Relaxed structures from a DFT study of these cases:
- methoxo(methyl)bis(methylcyclopentadienyl)hafnium adsorbed on Si(110), with one H on each top Si atom
- the reaction Si-H* + Hf(MeCp)2Me(OMe) → Si-Hf(MeCp)2(OMe)* + CH4 (Hf(MeCp)2Me(OMe) = methoxo(methyl)bis(methylcyclopentadienyl)hafnium) on Si(110), with one H on each top Si atom
- the reaction Si-H* + Hf(MeCp)2Me(OMe) → Si-Me* + HfH(MeCp)2(OMe) (Hf(MeCp)2Me(OMe) = methoxo(methyl)bis(methylcyclopentadienyl)hafnium) on Si(110), with one H on each top Si atom
- the reaction Si-H* + Hf(MeCp)2Me(OMe) → Si-Hf(MeCp)2Me* + MeOH (Hf(MeCp)2Me(OMe) = methoxo(methyl)bis(methylcyclopentadienyl)hafnium) on Si(110), with one H on each top Si atom

They can include metastable forms and reference structures, such as a clean host or a free molecule. Learned potentials proposed many of the starting structures, and made any amorphous part.

A slab (C14H44HfOSi60), relaxed in r2SCAN+rVV10 with the first 24 atoms held:
120
Lattice="11.531 0 0 0 10.8715 0 0 0 32.5" pbc="T T F"
H 0 0.874 6
H 3.844 0.874 6
H 7.687 0.874 6
H 1.922 3.203 6
H 5.766 3.203 6
H 9.609 3.203 6
H 0 6.31 6
H 3.844 6.31 6
H 7.687 6.31 6
H 1.922 8.639 6
H 5.766 8.639 6
H 9.609 8.639 6
Si 0 0 7.214
Si 3.844 0 7.214
Si 7.687 0 7.214
Si 1.922 4.077 7.214
Si 5.766 4.077 7.214
Si 9.609 4.077 7.214
Si 0 5.436 7.214
Si 3.844 5.436 7.214
Si 7.687 5.436 7.214
Si 1.922 9.513 7.214
Si 5.766 9.513 7.214
Si 9.609 9.513 7.214
Si -0.001 1.359 9.13
Si 3.845 1.36 9.129
Si 7.687 1.359 9.129
Si 1.922 2.716 9.128
Si 5.766 2.718 9.129
Si 9.608 2.717 9.128
Si -0.001 6.796 9.126
Si 3.844 6.795 9.129
Si 7.687 6.795 9.129
Si 1.922 8.154 9.125
Si 5.766 8.154 9.13
Si 9.608 8.154 9.129
Si 3.845 0.002 11.048
Si 1.921 4.074 11.047
Si 5.766 4.076 11.05
Si 9.609 4.074 11.048
Si -0.001 5.433 11.04
Si 3.844 5.433 11.046
Si 7.688 5.434 11.048
Si 1.921 9.517 11.039
Si 9.608 9.515 11.047
Si 7.687 0.004 11.052
Si 11.529 0.003 11.053
Si 5.766 9.514 11.05
Si 3.844 1.359 12.969
Si 7.689 1.363 12.975
Si 11.527 1.353 12.982
Si 1.919 2.714 12.968
Si 5.765 2.721 12.974
Si 9.611 2.725 12.975
Si 0 6.796 12.952
Si 3.843 6.794 12.963
Si 7.686 6.793 12.967
Si 1.922 8.154 12.95
Si 5.765 8.153 12.969
Si 9.608 8.153 12.964
Si 1.922 4.087 14.874
Si 5.762 4.09 14.885
Si 9.61 4.092 14.89
Si 0.005 5.435 14.864
Si 3.841 5.434 14.879
Si 7.684 5.431 14.883
Si 1.926 9.514 14.861
Si 5.765 9.519 14.882
Si 9.604 9.513 14.88
Si 0 10.852 14.897
Si 3.843 10.861 14.879
Si 7.687 10.862 14.884
H 1.95 8.608 16.047
H 0.006 0.85 16.113
H 3.833 0.86 16.095
H 7.691 0.86 16.1
H 1.912 3.209 16.085
H 5.759 3.217 16.1
H 9.614 3.205 16.091
H 0.039 6.335 16.057
H 3.833 6.32 16.084
H 7.669 6.319 16.086
H 5.762 8.646 16.096
H 9.584 8.621 16.081
H 0.129 8.388 17.454
H 9.712 6.184 17.561
H 0.117 4.321 17.741
H 2.826 8.15 18.218
H 2.517 4.488 18.262
C 9.947 5.59 18.431
C 10.957 4.604 18.524
C 0.057 8.556 18.519
H 3.693 5.774 18.594
H 2.858 9.857 18.665
H 9.388 8.507 18.881
C 2.897 5.164 19.041
C 2.593 8.855 19.017
C 10.387 8.63 19.272
C 1.151 8.79 19.394
O 1.89 5.967 19.556
C 9.302 5.665 19.691
H 1.252 2.951 19.81
C 10.952 4.07 19.833
H 3.346 4.552 19.832
H 3.231 8.617 19.868
H 8.488 6.324 19.952
Hf 0.099 6.536 19.993
H 11.359 2.006 20.233
C 0.306 2.983 20.35
C 9.928 4.736 20.551
C 10.733 8.841 20.617
C 0.619 8.936 20.69
H 0.524 3.117 21.41
H 10.051 8.908 21.452
H 9.679 4.564 21.587
H 1.195 9.09 21.59
C 0.289 6.288 22.225
H 0.465 5.243 22.497
H 1.144 6.864 22.592
H 10.944 6.622 22.79

A slab (C14H44HfOSi60), relaxed in r2SCAN+rVV10 with the first 24 atoms held:
120
Lattice="11.531 0 0 0 10.8715 0 0 0 32.5" pbc="T T F"
H 0 0.874 6
H 3.844 0.874 6
H 7.687 0.874 6
H 1.922 3.203 6
H 5.766 3.203 6
H 9.609 3.203 6
H 0 6.31 6
H 3.844 6.31 6
H 7.687 6.31 6
H 1.922 8.639 6
H 5.766 8.639 6
H 9.609 8.639 6
Si 0 0 7.214
Si 3.844 0 7.214
Si 7.687 0 7.214
Si 1.922 4.077 7.214
Si 5.766 4.077 7.214
Si 9.609 4.077 7.214
Si 0 5.436 7.214
Si 3.844 5.436 7.214
Si 7.687 5.436 7.214
Si 1.922 9.513 7.214
Si 5.766 9.513 7.214
Si 9.609 9.513 7.214
Si 0.001 1.359 9.129
Si 3.844 1.36 9.127
Si 7.688 1.36 9.127
Si 1.922 2.719 9.129
Si 5.766 2.719 9.129
Si 9.61 2.719 9.129
Si 0 6.795 9.129
Si 3.844 6.795 9.129
Si 7.688 6.795 9.128
Si 1.922 8.153 9.13
Si 5.766 8.153 9.127
Si 9.61 8.153 9.127
Si 0.002 0 11.049
Si 3.843 0 11.044
Si 7.688 -0.001 11.044
Si 1.922 4.079 11.049
Si 5.767 4.078 11.049
Si 9.61 4.077 11.05
Si 0 5.437 11.05
Si 7.688 5.437 11.048
Si 5.766 9.513 11.044
Si 9.611 9.513 11.044
Si 3.844 5.437 11.05
Si 1.922 9.511 11.05
Si 0.002 1.36 12.97
Si 3.844 1.362 12.959
Si 7.689 1.355 12.963
Si 1.923 2.722 12.969
Si 5.767 2.717 12.968
Si 9.61 2.716 12.969
Si 0 6.793 12.972
Si 3.844 6.796 12.971
Si 7.688 6.796 12.968
Si 1.922 8.154 12.974
Si 5.766 8.156 12.964
Si 9.61 8.155 12.963
Si 3.839 0.002 14.872
Si 1.924 4.086 14.884
Si 5.77 4.084 14.879
Si 9.608 4.081 14.881
Si 3.848 5.426 14.882
Si 7.69 5.427 14.877
Si 11.529 5.425 14.884
Si 1.923 9.523 14.885
Si 5.762 9.529 14.87
Si 9.616 9.524 14.872
Si 0.003 10.869 14.885
Si 7.689 10.863 14.877
H 3.832 0.886 16.075
H 7.684 0.884 16.073
H 11.527 0.87 16.099
H 1.926 3.21 16.095
H 5.774 3.209 16.09
H 9.605 3.205 16.094
H 3.848 6.302 16.096
H 7.69 6.295 16.092
H 11.526 6.301 16.097
H 5.755 8.643 16.073
H 9.635 8.632 16.072
H 1.932 8.655 16.104
H 7.868 8.278 17.47
H 5.896 1.206 17.649
H 4.307 9.797 17.886
H 9.241 10.526 17.926
H 5.401 7.36 18.009
H 8.705 1.308 18.285
H 4.628 2.236 18.311
C 7.54 7.846 18.405
C 5.446 1.56 18.578
C 8.924 0.331 18.734
C 6.237 7.375 18.692
H 10.183 8.443 18.757
C 4.422 10.068 18.927
H 6.199 2.136 19.116
C 4.945 0.425 19.406
H 9.769 0.454 19.421
O 7.815 10.708 19.405
C 8.345 7.691 19.559
C 9.79 8.046 19.693
C 6.226 6.933 20.035
H 10.382 7.166 19.958
H 3.564 8.308 19.999
C 4.014 9.288 20.043
Hf 6.543 9.423 20.082
H 9.957 8.796 20.471
H 5.381 6.522 20.566
C 7.522 7.133 20.567
C 4.923 0.365 20.813
C 4.343 10 21.208
H 5.303 1.127 21.477
H 7.833 6.904 21.574
C 7.204 9.535 22.234
H 4.196 9.669 22.224
H 8.271 9.302 22.322
H 7.062 10.549 22.622
H 6.675 8.856 22.91

A slab (C14H44HfOSi60), relaxed in r2SCAN+rVV10 with the first 24 atoms held:
120
Lattice="11.531 0 0 0 10.8715 0 0 0 32.5" pbc="T T F"
H 0 0.874 6
H 3.844 0.874 6
H 7.687 0.874 6
H 1.922 3.203 6
H 5.766 3.203 6
H 9.609 3.203 6
H 0 6.31 6
H 3.844 6.31 6
H 7.687 6.31 6
H 1.922 8.639 6
H 5.766 8.639 6
H 9.609 8.639 6
Si 0 0 7.214
Si 3.844 0 7.214
Si 7.687 0 7.214
Si 1.922 4.077 7.214
Si 5.766 4.077 7.214
Si 9.609 4.077 7.214
Si 0 5.436 7.214
Si 3.844 5.436 7.214
Si 7.687 5.436 7.214
Si 1.922 9.513 7.214
Si 5.766 9.513 7.214
Si 9.609 9.513 7.214
Si -0.001 1.359 9.131
Si 3.845 1.36 9.128
Si 7.687 1.359 9.129
Si 1.922 2.717 9.129
Si 5.766 2.718 9.129
Si 9.609 2.717 9.129
Si 0 6.796 9.126
Si 3.843 6.795 9.128
Si 7.687 6.794 9.129
Si 1.922 8.154 9.126
Si 5.766 8.154 9.13
Si 9.609 8.154 9.128
Si 3.845 0.002 11.049
Si 1.92 4.073 11.05
Si 5.765 4.075 11.049
Si -0.001 5.433 11.042
Si 3.843 5.432 11.045
Si 7.687 5.433 11.048
Si 1.921 9.517 11.04
Si 9.609 9.515 11.045
Si 7.688 0.004 11.052
Si 11.53 0.003 11.054
Si 9.61 4.073 11.051
Si 5.767 9.515 11.05
Si 3.844 1.359 12.972
Si 7.689 1.363 12.975
Si 11.528 1.35 12.987
Si 1.919 2.714 12.973
Si 5.765 2.721 12.973
Si 9.612 2.724 12.98
Si 0 6.797 12.954
Si 3.843 6.794 12.96
Si 7.686 6.793 12.966
Si 1.923 8.154 12.951
Si 5.765 8.154 12.969
Si 9.607 8.153 12.959
Si 1.922 4.091 14.878
Si 5.762 4.09 14.885
Si 9.611 4.094 14.894
Si 0.005 5.44 14.87
Si 3.843 5.436 14.876
Si 7.684 5.432 14.882
Si 1.929 9.509 14.866
Si 5.765 9.519 14.883
Si 9.601 9.511 14.875
Si 0 10.845 14.902
Si 3.843 10.861 14.881
Si 7.686 10.863 14.883
H 1.96 8.6 16.05
H 0.005 0.842 16.118
H 3.834 0.86 16.096
H 7.692 0.86 16.1
H 1.915 3.217 16.093
H 5.759 3.219 16.1
H 9.616 3.213 16.1
H 0.033 6.34 16.064
H 3.84 6.327 16.076
H 7.667 6.321 16.085
H 5.765 8.645 16.097
H 9.57 8.608 16.067
H 0.075 8.566 17.367
H 9.637 6.141 17.576
H 0.135 4.386 17.796
H 2.515 4.706 18.205
H 2.794 8.448 18.41
C 11.471 8.738 18.425
C 9.931 5.615 18.472
H 3.707 5.982 18.516
H 2.572 10.2 18.494
C 10.989 4.683 18.585
H 9.269 8.503 18.684
C 2.879 5.417 18.961
C 2.414 9.26 19.032
C 10.234 8.712 19.12
C 0.968 9.07 19.348
O 1.871 6.274 19.382
C 9.323 5.73 19.748
H 1.328 3.077 19.795
H 3.277 4.84 19.804
C 11.056 4.228 19.921
Hf 0.073 6.735 19.921
H 3.011 9.291 19.944
H 8.485 6.362 19.999
C 0.477 3.213 20.462
C 10.497 8.959 20.479
H 11.516 2.242 20.568
C 10.024 4.887 20.637
C 0.364 9.176 20.616
H 9.773 8.973 21.28
H 0.856 3.496 21.445
H 0.881 9.388 21.539
H 9.818 4.764 21.689
C 0.435 6.56 22.139
H 0.642 5.53 22.444
H 1.309 7.159 22.416
H 11.13 6.913 22.754

A slab (C14H44HfOSi60), relaxed in r2SCAN+rVV10 with the first 24 atoms held:
120
Lattice="11.531 0 0 0 10.8715 0 0 0 32.5" pbc="T T F"
H 0 0.874 6
H 3.844 0.874 6
H 7.687 0.874 6
H 1.922 3.203 6
H 5.766 3.203 6
H 9.609 3.203 6
H 0 6.31 6
H 3.844 6.31 6
H 7.687 6.31 6
H 1.922 8.639 6
H 5.766 8.639 6
H 9.609 8.639 6
Si 0 0 7.214
Si 3.844 0 7.214
Si 7.687 0 7.214
Si 1.922 4.077 7.214
Si 5.766 4.077 7.214
Si 9.609 4.077 7.214
Si 0 5.436 7.214
Si 3.844 5.436 7.214
Si 7.687 5.436 7.214
Si 1.922 9.513 7.214
Si 5.766 9.513 7.214
Si 9.609 9.513 7.214
Si 0 1.36 9.128
Si 3.844 1.36 9.126
Si 7.687 1.36 9.128
Si 1.922 2.719 9.129
Si 5.766 2.719 9.13
Si 9.609 2.718 9.13
Si 0 6.795 9.129
Si 3.844 6.794 9.129
Si 7.687 6.794 9.13
Si 1.922 8.153 9.128
Si 5.766 8.153 9.128
Si 9.609 8.153 9.127
Si 0 0 11.046
Si 3.843 0 11.043
Si 7.688 0 11.046
Si 1.922 4.079 11.049
Si 3.846 5.435 11.05
Si 11.53 5.435 11.048
Si 1.922 9.511 11.047
Si 5.766 9.513 11.045
Si 9.609 9.513 11.045
Si 5.767 4.076 11.051
Si 9.608 4.076 11.05
Si 7.687 5.438 11.052
Si 0.001 1.357 12.965
Si 3.842 1.362 12.958
Si 7.689 1.354 12.967
Si 1.921 2.721 12.968
Si 5.767 2.716 12.972
Si 9.609 2.716 12.97
Si 3.847 6.794 12.97
Si 7.686 6.798 12.974
Si 11.529 6.791 12.969
Si 1.921 8.147 12.965
Si 5.765 8.161 12.968
Si 9.61 8.156 12.965
Si 3.832 -0.001 14.867
Si 1.923 4.085 14.884
Si 5.766 4.083 14.885
Si 9.608 4.082 14.883
Si -0.001 5.425 14.883
Si 3.845 5.428 14.882
Si 7.687 5.426 14.885
Si 1.923 9.514 14.872
Si 5.76 9.536 14.876
Si 9.614 9.521 14.878
Si 0.007 10.863 14.877
Si 7.692 10.866 14.885
H 0.03 0.876 16.081
H 3.801 0.885 16.068
H 7.701 0.886 16.082
H 1.926 3.21 16.096
H 5.763 3.212 16.1
H 9.607 3.207 16.096
H 3.846 6.306 16.094
H 7.686 6.294 16.101
H 11.529 6.302 16.095
H 1.929 8.647 16.092
H 5.749 8.644 16.073
H 9.619 8.621 16.073
H 5.766 1.131 17.391
H 9.622 1.16 17.636
H 7.715 8.218 17.592
H 10.03 10.314 17.819
H 5.101 8.189 18.215
C 9.661 0.329 18.353
C 5.498 1.039 18.434
H 7.638 2.776 18.433
H 3.978 10.282 18.422
C 7.297 8.139 18.586
O 8.419 0.102 18.919
C 5.92 8.147 18.915
H 9.995 8.075 18.896
C 4.566 0.123 18.979
H 10.396 0.584 19.126
C 7.042 2.915 19.337
H 6.549 3.89 19.265
C 6.04 1.817 19.486
C 8.048 8.045 19.781
Hf 6.854 10.3 19.808
C 9.538 7.992 19.883
H 7.725 2.954 20.187
H 9.864 7.047 20.323
C 5.813 8.061 20.322
C 4.541 0.315 20.377
H 9.934 8.799 20.505
C 5.453 1.355 20.686
H 4.896 8.044 20.891
C 7.123 8.005 20.853
H 3.941 10.638 21.087
H 5.664 1.733 21.674
H 7.96 0.895 21.95
H 7.378 7.945 21.899
C 7.686 10.71 21.865
H 8.597 10.128 22.04
H 7 10.488 22.69

A slab (C14H44HfOSi60), relaxed in r2SCAN+rVV10 with the first 24 atoms held:
120
Lattice="11.531 0 0 0 10.8715 0 0 0 32.5" pbc="T T F"
H 0 0.874 6
H 3.844 0.874 6
H 7.687 0.874 6
H 1.922 3.203 6
H 5.766 3.203 6
H 9.609 3.203 6
H 0 6.31 6
H 3.844 6.31 6
H 7.687 6.31 6
H 1.922 8.639 6
H 5.766 8.639 6
H 9.609 8.639 6
Si 0 0 7.214
Si 3.844 0 7.214
Si 7.687 0 7.214
Si 1.922 4.077 7.214
Si 5.766 4.077 7.214
Si 9.609 4.077 7.214
Si 0 5.436 7.214
Si 3.844 5.436 7.214
Si 7.687 5.436 7.214
Si 1.922 9.513 7.214
Si 5.766 9.513 7.214
Si 9.609 9.513 7.214
Si -0.001 1.359 9.13
Si 3.845 1.359 9.129
Si 7.687 1.358 9.13
Si 1.922 2.716 9.127
Si 5.766 2.718 9.13
Si 9.608 2.717 9.128
Si -0.001 6.796 9.126
Si 3.844 6.795 9.129
Si 7.687 6.794 9.13
Si 1.922 8.153 9.125
Si 5.766 8.154 9.13
Si 9.608 8.155 9.129
Si 3.845 0.001 11.048
Si 1.921 4.075 11.045
Si 9.609 4.074 11.048
Si -0.001 5.433 11.04
Si 3.844 5.433 11.047
Si 7.688 5.435 11.049
Si 1.922 9.516 11.038
Si 9.608 9.514 11.049
Si 7.687 0.003 11.053
Si 11.529 0.002 11.052
Si 5.767 4.076 11.051
Si 5.766 9.513 11.051
Si 1.922 8.154 12.949
Si 3.845 1.36 12.97
Si 7.688 1.361 12.976
Si 11.528 1.354 12.98
Si 1.92 2.714 12.964
Si 5.765 2.722 12.976
Si 9.611 2.723 12.973
Si 0 6.795 12.953
Si 3.843 6.793 12.965
Si 7.687 6.793 12.971
Si 5.765 8.153 12.971
Si 9.608 8.153 12.967
Si 1.922 4.085 14.87
Si 5.762 4.09 14.889
Si 9.61 4.088 14.888
Si 0.004 5.432 14.863
Si 3.839 5.433 14.882
Si 7.686 5.43 14.886
Si 1.926 9.515 14.859
Si 5.765 9.519 14.884
Si 9.607 9.514 14.883
Si 0.002 10.854 14.895
Si 3.843 10.862 14.879
Si 7.688 10.861 14.886
H 1.948 8.608 16.042
H 0.01 0.852 16.111
H 3.831 0.861 16.096
H 7.69 0.861 16.101
H 1.911 3.2 16.077
H 5.758 3.217 16.103
H 9.615 3.202 16.09
H 0.034 6.328 16.059
H 3.827 6.318 16.087
H 7.68 6.314 16.092
H 5.759 8.645 16.098
H 9.594 8.627 16.089
H 0.203 8.28 17.468
H 0.166 4.235 17.675
H 9.767 6.115 17.66
H 2.969 7.914 18.107
H 2.651 4.312 18.168
H 3.025 9.647 18.444
C 11.058 4.505 18.505
C 10.053 5.5 18.5
C 0.21 8.43 18.538
H 3.903 5.494 18.597
C 2.782 8.669 18.872
C 3.042 4.935 18.985
H 9.569 8.424 19.048
C 1.365 8.631 19.341
C 10.595 8.52 19.372
H 1.257 2.621 19.459
O 2.073 5.8 19.473
H 3.468 8.483 19.699
C 11.132 3.936 19.797
H 3.401 4.267 19.776
C 9.49 5.546 19.799
Hf 0.308 6.392 19.982
H 8.698 6.202 20.128
C 0.515 2.836 20.228
H 11.486 1.915 20.414
C 10.161 4.591 20.595
C 11.035 8.705 20.693
C 0.925 8.769 20.671
H 1.046 3.086 21.149
H 1.564 8.898 21.531
H 9.973 4.393 21.639
H 10.413 8.776 21.573
C 0.589 6.11 22.201
H 0.772 5.06 22.451
H 1.461 6.678 22.542
H 11.268 6.437 22.806

A slab (C14H44HfOSi60), relaxed in r2SCAN+rVV10 with the first 24 atoms held:
120
Lattice="11.531 0 0 0 10.8715 0 0 0 32.5" pbc="T T F"
H 0 0.874 6
H 3.844 0.874 6
H 7.687 0.874 6
H 1.922 3.203 6
H 5.766 3.203 6
H 9.609 3.203 6
H 0 6.31 6
H 3.844 6.31 6
H 7.687 6.31 6
H 1.922 8.639 6
H 5.766 8.639 6
H 9.609 8.639 6
Si 0 0 7.214
Si 3.844 0 7.214
Si 7.687 0 7.214
Si 1.922 4.077 7.214
Si 5.766 4.077 7.214
Si 9.609 4.077 7.214
Si 0 5.436 7.214
Si 3.844 5.436 7.214
Si 7.687 5.436 7.214
Si 1.922 9.513 7.214
Si 5.766 9.513 7.214
Si 9.609 9.513 7.214
Si 0 1.36 9.129
Si 3.844 1.36 9.128
Si 7.688 1.36 9.127
Si 1.922 2.719 9.13
Si 5.765 2.719 9.129
Si 9.609 2.718 9.129
Si 0 6.794 9.129
Si 3.843 6.795 9.129
Si 7.687 6.795 9.129
Si 1.922 8.153 9.127
Si 5.765 8.153 9.127
Si 9.61 8.153 9.129
Si 0 0.001 11.049
Si 3.843 0 11.045
Si 5.764 4.077 11.05
Si 9.609 4.078 11.048
Si 0 5.436 11.05
Si 7.687 5.436 11.049
Si 1.921 9.513 11.043
Si 5.765 9.514 11.044
Si 9.611 9.512 11.05
Si 7.688 10.87 11.043
Si 1.922 4.077 11.051
Si 3.843 5.437 11.05
Si -0.001 1.359 12.97
Si 3.841 1.354 12.967
Si 7.688 1.361 12.958
Si 1.922 2.718 12.972
Si 5.763 2.715 12.969
Si 9.61 2.72 12.968
Si 0 6.793 12.971
Si 3.844 6.798 12.97
Si 7.688 6.797 12.967
Si 1.92 8.155 12.962
Si 5.766 8.157 12.965
Si 9.611 8.155 12.972
Si 1.924 4.084 14.886
Si 5.768 4.085 14.878
Si 9.611 4.085 14.881
Si 0.003 5.428 14.886
Si 3.846 5.427 14.88
Si 7.69 5.428 14.876
Si 1.911 9.518 14.874
Si 5.765 9.526 14.875
Si 9.609 9.519 14.887
Si 3.837 10.858 14.879
Si 7.691 10.866 14.866
Si 11.527 10.867 14.884
H 0.003 0.869 16.097
H 3.84 0.877 16.078
H 7.696 0.887 16.068
H 1.93 3.208 16.099
H 5.769 3.213 16.094
H 9.605 3.21 16.093
H 0.001 6.303 16.098
H 3.853 6.297 16.098
H 7.694 6.304 16.087
H 1.89 8.623 16.069
H 5.767 8.639 16.077
H 9.599 8.648 16.102
H 3.681 8.24 17.497
H 7.384 9.996 17.702
H 6.08 1.34 17.813
H 6.641 7.426 17.947
H 2.575 10.783 17.905
H 4.443 1.946 18.125
H 1.049 10.068 18.439
C 5.316 1.47 18.592
C 3.536 8.228 18.567
C 7.387 9.416 18.614
C 6.979 8.069 18.746
C 2.054 10.356 18.764
O 4.965 0.258 19.166
H 4.605 6.373 19.19
H 8.21 1.046 19.304
H 5.714 2.16 19.346
C 2.788 9.178 19.312
H 1.953 0.27 19.514
C 4.015 7.235 19.461
C 7.754 9.909 19.886
Hf 5.252 9.389 19.955
C 7.105 7.715 20.112
C 8.254 0.412 20.191
H 9.292 0.382 20.529
H 6.873 6.754 20.546
C 2.874 8.802 20.666
C 3.627 7.6 20.761
C 7.572 8.85 20.811
H 7.67 0.894 20.978
H 2.438 9.339 21.495
H 3.865 7.074 21.673
H 7.756 8.907 21.872
C 5.219 10.105 22.095
H 4.31 10.686 22.274
H 6.068 10.758 22.323
H 5.233 9.297 22.834

A slab (C13H40HfOSi60), relaxed in r2SCAN+rVV10 with the first 24 atoms held:
115
Lattice="11.531 0 0 0 10.8715 0 0 0 32.5" pbc="T T F"
H 0 0.874 6
H 3.844 0.874 6
H 7.687 0.874 6
H 1.922 3.203 6
H 5.766 3.203 6
H 9.609 3.203 6
H 0 6.31 6
H 3.844 6.31 6
H 7.687 6.31 6
H 1.922 8.639 6
H 5.766 8.639 6
H 9.609 8.639 6
Si 0 0 7.214
Si 3.844 0 7.214
Si 7.687 0 7.214
Si 1.922 4.077 7.214
Si 5.766 4.077 7.214
Si 9.609 4.077 7.214
Si 0 5.436 7.214
Si 3.844 5.436 7.214
Si 7.687 5.436 7.214
Si 1.922 9.513 7.214
Si 5.766 9.513 7.214
Si 9.609 9.513 7.214
Si 3.844 1.37 9.118
Si 7.694 1.356 9.127
Si 11.524 1.352 9.134
Si 1.913 2.719 9.13
Si 5.774 2.721 9.132
Si 9.61 2.719 9.126
Si 3.842 6.79 9.129
Si 7.698 6.798 9.129
Si 11.522 6.803 9.119
Si 1.921 8.149 9.12
Si 5.767 8.143 9.114
Si 9.609 8.169 9.167
Si 1.899 4.087 11.046
Si 5.785 4.094 11.047
Si 9.611 4.076 11.046
Si 3.84 5.425 11.049
Si 11.516 5.459 11.039
Si 1.921 9.514 11.028
Si 5.771 9.51 11.013
Si 3.848 10.866 11.017
Si 7.697 10.859 11.038
Si 7.704 5.456 11.059
Si 9.608 9.488 11.148
Si 11.52 10.858 11.053
Si 3.851 1.407 12.89
Si 1.9 2.697 12.942
Si 9.61 2.686 12.946
Si 1.924 8.159 12.943
Si 5.765 8.155 12.924
Si 7.694 1.324 12.959
Si 11.519 1.308 12.991
Si 5.792 2.72 12.95
Si 3.843 6.798 12.957
Si 7.704 6.816 12.99
Si 11.513 6.823 12.958
Si 9.605 8.201 13.18
Si 3.842 0.073 14.782
Si 1.941 4.052 14.849
Si 9.612 4.072 14.837
Si 0.022 5.381 14.794
Si 1.951 9.58 14.807
Si 5.738 9.581 14.775
Si 5.764 4.07 14.873
Si 3.846 5.42 14.864
Si 7.684 5.41 14.871
Si 7.739 10.832 14.88
Si 11.464 10.809 14.926
Si 9.576 9.401 15.305
H 5.538 8.668 15.937
H 3.847 0.922 16.017
H 7.626 0.948 15.998
H 0.039 6.243 15.999
H 2.188 8.699 15.987
H 0.069 0.914 16.056
H 1.926 3.199 16.08
H 5.753 3.198 16.091
H 9.637 3.225 16.071
H 3.832 6.273 16.094
H 7.71 6.258 16.108
H 0.576 8.085 16.755
H 6.71 8.151 17.205
H 5.897 10.775 17.317
H 9.241 1.913 17.739
H 1.133 10.791 17.664
C 0.237 8.067 17.773
H 10.678 6.116 17.873
H 7.011 0.918 18.225
C 7.123 8.417 18.162
C 6.354 0.05 18.293
O 9.849 0.055 18.332
Hf 9.549 9.045 18.324
C 11.026 7.007 18.372
C 9.75 1.421 18.574
H 2.389 10.04 18.646
C 1.323 10.283 18.609
H 10.745 1.867 18.678
C 0.509 9.042 18.755
C 7.067 9.7 18.765
H 7.921 6.466 18.885
H 5.555 0.297 18.997
C 7.754 7.519 19.059
H 1.109 0.111 19.418
H 9.181 1.613 19.492
C 10.829 7.334 19.716
C 11.397 8.615 19.946
C 7.717 9.593 20.016
C 8.113 8.252 20.212
H 10.308 6.729 20.439
H 7.859 10.404 20.717
H 11.408 9.149 20.886
H 8.588 7.87 21.1

A slab (C13H40HfOSi60), relaxed in r2SCAN+rVV10 with the first 24 atoms held:
115
Lattice="11.531 0 0 0 10.8715 0 0 0 32.5" pbc="T T F"
H 0 0.874 6
H 3.844 0.874 6
H 7.687 0.874 6
H 1.922 3.203 6
H 5.766 3.203 6
H 9.609 3.203 6
H 0 6.31 6
H 3.844 6.31 6
H 7.687 6.31 6
H 1.922 8.639 6
H 5.766 8.639 6
H 9.609 8.639 6
Si 0 0 7.214
Si 3.844 0 7.214
Si 7.687 0 7.214
Si 1.922 4.077 7.214
Si 5.766 4.077 7.214
Si 9.609 4.077 7.214
Si 0 5.436 7.214
Si 3.844 5.436 7.214
Si 7.687 5.436 7.214
Si 1.922 9.513 7.214
Si 5.766 9.513 7.214
Si 9.609 9.513 7.214
Si 3.844 1.368 9.122
Si 7.693 1.353 9.13
Si 11.525 1.355 9.127
Si 1.914 2.72 9.131
Si 5.775 2.72 9.132
Si 9.609 2.719 9.125
Si 3.845 6.791 9.127
Si 7.696 6.802 9.125
Si 11.521 6.799 9.128
Si 1.92 8.144 9.115
Si 5.767 8.147 9.118
Si 9.61 8.168 9.167
Si 1.906 4.096 11.043
Si 5.785 4.091 11.047
Si 9.606 4.08 11.041
Si 3.846 5.429 11.045
Si 1.918 9.506 11.019
Si 5.767 9.508 11.027
Si 3.841 10.863 11.023
Si 7.695 10.854 11.043
Si 11.524 10.856 11.037
Si 7.703 5.462 11.052
Si 11.515 5.457 11.058
Si 9.611 9.488 11.146
Si -0.001 1.337 12.946
Si 3.839 1.396 12.902
Si 1.905 2.721 12.944
Si 5.781 2.703 12.942
Si 9.605 2.681 12.929
Si 1.921 8.152 12.934
Si 5.765 8.151 12.942
Si 7.69 1.316 12.966
Si 3.843 6.795 12.958
Si 7.71 6.818 12.984
Si 11.513 6.813 12.993
Si 9.616 8.206 13.18
Si 3.842 0.056 14.798
Si 9.605 4.039 14.832
Si 7.678 5.37 14.828
Si 1.94 9.574 14.789
Si 5.739 9.568 14.804
Si 1.928 4.065 14.869
Si 5.749 4.052 14.857
Si 3.843 5.419 14.865
Si 11.524 5.382 14.857
Si 7.737 10.825 14.894
Si 11.494 10.864 14.871
Si 9.639 9.452 15.274
H 3.839 0.904 16.034
H 7.58 0.93 16.017
H 0.105 0.964 16.005
H 2.094 8.675 15.967
H 5.547 8.681 15.989
H 1.94 3.193 16.086
H 5.751 3.19 16.081
H 9.603 3.177 16.055
H 7.69 6.199 16.062
H 11.469 6.203 16.106
H 3.852 6.276 16.093
H 7.132 8.018 16.831
H 0.736 7.75 17.125
H 1.048 10.41 17.445
H 6.433 10.782 17.57
C 7.506 8.107 17.834
H 8.143 1.884 17.874
H 8.744 6.259 18.043
C 0.489 8.318 18.005
Hf 9.687 9.248 18.233
C 0.654 9.72 18.174
O 9.312 0.247 18.26
H 9.811 2.235 18.361
C 8.96 1.566 18.529
C 8.347 7.16 18.486
C 6.276 10.298 18.534
H 5.235 9.967 18.567
C 7.193 9.14 18.745
C 11.494 7.799 19.197
H 6.414 0.176 19.314
H 0.319 1.328 19.301
H 11.255 6.763 19.382
C 0.234 10.07 19.469
H 8.632 1.673 19.57
C 8.565 7.617 19.795
C 7.897 8.859 19.942
C 0.289 0.56 20.074
C 11.294 8.886 20.093
H 9.162 7.13 20.549
H 1.189 0.668 20.685
H 10.959 0.754 20.717
H 7.88 9.471 20.834
H 10.912 8.823 21.101
